DFT results

With optB86b-vdW, we obtain for the (11-20) facet of KIrS$_2$ [R3m, #160] (16.6 Å film) an ionization energy of 3.51 eV.
With DFT (PBEsol), we obtain for a neutral Zr interstitial in LaZrGe [P4/nmm, #129] (24-atom cell) a density of states within about 0.4 eV of the Fermi level of 0.969 states/eV per atom.
Calculations on a Cd dopant on a Cu site in copper indium telluride [Pmn2$_1$, #31] (1 in 8) with HSE06 hybrid DFT (remark: doubtful) yield a substitution energy of 0.24 eV.
Calculations on the (100) surface of InMnF3 [Ama2] (4.1 Å film) with DFT (PBEsol) (remark: not the ground state) yield a largest spin moment on one atom of 4.067 μB.
Calculations on LaYPdCu [F-43m, #216] with r2SCAN+SOC (remark: doubtful: it includes the strain energy of another functional's geometry) yield a formation energy of -0.48 eV per atom.
With HISS, we obtain for a sheet of C2N2H5Cl [Cmc21] (3 layers) a calculated smallest direct gap of 5.628 eV.
With rVV10, we obtain for BiIn2SbTe6 [Pm] a formation energy of -0.20 eV per atom.
Calculations on the (110) surface of ScPt5Zn4 [P4/mmm] (8.2 Å film) with HSE06 hybrid DFT (remark: doubtful: it includes the strain energy of another functional's geometry) yield a surface energy of 1.59 J/m².
Calculations on Mg substituting for In in Pd2InSb [P-6m2] (1 in 8) with PET-MAD-S 1.6 (machine-learned potential) yield a substitution energy of -0.05 eV.
Calculations on the (11-20) facet of Zn$_3$Al [R-3m, #166] (7.0 Å film) with DFT (PBEsol) yield a surface energy of 0.95 J/m².
Calculations on the (100) surface of TaVO5 [P4/n] (3.4 Å film) with HSE06 hybrid DFT (remark: doubtful: the cell's symmetry or starting geometry may have kept it from a lower structure) yield an ionization energy of 7.52 eV.
Calculations on Sn substituting for Ge (9-fold site) in Y5Ge6 [Cmmm] (1 in 18) with DFT-LDA yield a density of states within about 0.4 eV of the Fermi level of 0.467 states/eV per atom.
With PET-OMat-S (machine-learned potential), we obtain for Pb$_4$Sn$_4$SeS$_5$Te$_2$ [Fmm2, #42] (remark: doubtful: the cell and its end members may not have kept one structure) an energy of mixing from Pb2Sn2S3Te and Pb2Sn2Se3Te in the Pmm2 structure of 6.073 meV/atom.
Calculations on neutral Zn in an interstitial position in Cu$_3$AsS$_4$ [P-43m, #215] (32-atom cell, from the pure elements) with HSE06 hybrid DFT (remark: doubtful: it includes the strain energy of another functional's geometry) yield a formation energy of 0.53 eV.
Calculations on a Sb dopant on a W site (site 2 of 4) in WSiC$_2$ [R3m, #160] (25% Sb) with r2SCAN meta-GGA yield a density of states within about 0.4 eV of the Fermi level of 0.339 states/eV per atom.
With HSE06 hybrid DFT, we obtain for the (010) surface of AgGa2Al3 [C2/m] (8.7 Å film) a work function of 3.96 eV.